Computed values

CuGa4AlO8 (F-43m, no. 216), neutral O-site vacancy (next to 1 Al and 3 Ga), 28-atom supercell by DFT (r2SCAN) => density of states within about 0.4 eV of the Fermi level 0.201 states/eV per atom
SrMgPd2 (R-3m, no. 166) by PET-MAD-S 1.6 (machine-learned potential) => lowest optical phonon at the zone centre (negative if imaginary) 87.48 cm⁻¹
Ba3MgAg2 (P4/mmm), (110) surface, 11.4 Å film by DFT (r2SCAN) => surface energy 0.42 J/m2
TiV2NiSi2 (R-3m), (11-20) surface, 7.4 Å film by hybrid DFT (HSE06) => density of states within about 0.2 eV of the Fermi level 0.429 states/eV per atom